Calculated properties

Task: estimate the PBEsol on HSE06 geometries result for sulfur on a lattice site in Si (charge +1, spin 1/2, about C3v symmetry, nucleus: Si with 4 Si at 2.36 to 2.37 Å, 8.06 Å from the atom with the most spin, mean of 3 alike) (remark: the isotropic part lacks core polarization).
Answer: ²⁹Si Fermi contact term -12.7 MHz and anisotropic HF interaction constant b for ²⁹Si (defined by A∥ = a + 2b) -0.33 MHz